Calculations on Hf2CrMn3 (R-3m) (ε_[1-100] = +0.75%, uniaxial) with DFT-r2SCAN (remark: doubtful) yield an a-axis length of 5.217 angstrom, a unit-cell parameter c of 11.97 angstrom, a calculated density of 10.17 g/cm³, a mean nearest-neighbour distance of 2.636 angstrom, a shortest Hf–neighbor distance in the first coordination shell of 2.913 angstrom and a distance from hafnium to the furthest atom in its first coordination sphere of 3.180 angstrom. Calculations on Li2TaBiO6 (R3) with DFT-r2SCAN yield an a-axis length of 5.212 angstrom, a unit-cell parameter c of 14.01 angstrom, a calculated density of 7.555 g/cm³, a mean nearest-neighbour distance of 1.971 angstrom, a shortest Ta–neighbor distance in the first coordination shell of 1.941 angstrom and a distance from tantalum to the furthest atom in its first coordination sphere of 2.035 angstrom.